Zn3AlO4 (I-42m); DFT-r2SCAN; ρ(300 K) for 8 nm × 8 nm wire (r2SCAN, SOC-corrected where applicable): 65.2 micro-ohm cm; Drude relaxation time at 300 K (r2SCAN, with any spin-orbit correction): 9.7 fs; r2SCAN Ziman electron-phonon resistivity at 77 K, SOC-corrected where applicable: 4.07 micro-ohm cm; ħω_p (r2SCAN, incl. any SOC correction): 3.92 eV; phonon-limited TCR at 300 K (r2SCAN, including any SOC correction): 0.407 % per K; resistivity anisotropy ρ_max/ρ_min (r2SCAN, with any spin-orbit correction): 1.04
Y3InN2 (P63/mmc); DFT-r2SCAN; ρ(300 K) for 8 nm × 8 nm wire (r2SCAN, SOC-corrected where applicable): 35.9 micro-ohm cm; Drude relaxation time at 300 K (r2SCAN, with any spin-orbit correction): 9.2 fs; r2SCAN Ziman electron-phonon resistivity at 77 K, SOC-corrected where applicable: 6.90 micro-ohm cm; ħω_p (r2SCAN, incl. any SOC correction): 3.89 eV; phonon-limited TCR at 300 K (r2SCAN, including any SOC correction): 0.360 % per K; resistivity anisotropy ρ_max/ρ_min (r2SCAN, with any spin-orbit correction): 16.02
ScCu3Ga2 (P63/mmc); DFT-r2SCAN; ρ(300 K) for 8 nm × 8 nm wire (r2SCAN, SOC-corrected where applicable): 22.9 micro-ohm cm; Drude relaxation time at 300 K (r2SCAN, with any spin-orbit correction): 13.0 fs; electron-phonon resistivity at 77 K in the Ziman approximation: 2.58 micro-ohm cm; ħω_p (r2SCAN, incl. any SOC correction): 4.92 eV; phonon-limited TCR at 300 K (r2SCAN, including any SOC correction): 0.359 % per K; resistivity anisotropy ρ_max/ρ_min (r2SCAN, with any spin-orbit correction): 3.77
Sc2ZnN (Cmcm); DFT-r2SCAN; ρ(300 K) for 8 nm × 8 nm wire (r2SCAN, SOC-corrected where applicable): 24.2 micro-ohm cm; Drude relaxation time at 300 K (r2SCAN, with any spin-orbit correction): 14.1 fs; r2SCAN Ziman electron-phonon resistivity at 77 K, SOC-corrected where applicable: 4.12 micro-ohm cm; ħω_p (r2SCAN, incl. any SOC correction): 2.92 eV; phonon-limited TCR at 300 K (r2SCAN, including any SOC correction): 0.417 % per K; ratio of the resistivity along the least conductive direction to that along the most conductive: 9.97